DFT results

Compound, Space group, Case, Functional, Result
Ca2SbCl, P3m1, -, PBE, frequency of the lowest Γ-point optical mode (negative values denote imaginary frequencies) 66.60 cm^-1
tetragonal caesium superoxide, -, (001) in-plane biaxial strain of -2.4%, LDA, frequency of the lowest Γ-point optical mode (negative values denote imaginary frequencies) 177.9 cm^-1
ordered In0.75Ga0.25Te, "P3m1, No. 156", -, PET-OMAD-S+D3(BJ) (machine-learned potential), frequency of the lowest Γ-point optical mode (negative values denote imaginary frequencies) 12.41 cm^-1
Sc2AlN3, P-3m1, -1.6% uniaxial strain along [0001], PBEsol, frequency of the lowest Γ-point optical mode (negative values denote imaginary frequencies) 194.2 cm^-1
SnCdS2, "P4/mmm, No. 123", -, PET-OMAD-S (machine-learned potential), frequency of the lowest Γ-point optical mode (negative values denote imaginary frequencies) 51.93 cm^-1
Ga4SeS3, P3m1, -, PBE+D3(BJ), frequency of the lowest Γ-point optical mode (negative values denote imaginary frequencies) 20.98 cm^-1
YSc2Al3N6, "C2/m, No. 12", -, PBEsol, frequency of the lowest Γ-point optical mode (negative values denote imaginary frequencies) -117.3 cm^-1; mean high-frequency relative permittivity 8.072; static refractive index n(0) averaged over directions 2.841
FeGe2 (iron digermanide), "P4/mmm, No. 123", -, PBE, frequency of the lowest Γ-point optical mode (negative values denote imaginary frequencies) 106.6 cm^-1